formula	system	method	remark	size of the quadrupole coupling C_Q of ¹¹⁵In (mean over the 4 sites where it's bonded to 5 O) [MHz]
amorphous In-Zn oxide (In:Zn = 1:2)	metal with a share of the trapped electrons at interstitial H (charge -1; with two electrons trapped on metals)	r²SCAN	such values missed their lab check, which had only other elements; a learned potential made the glass; most sites may ionize in a larger cell; most sites include a lasting rearrangement of the glass; most sites are probably less stable than at charge +1	138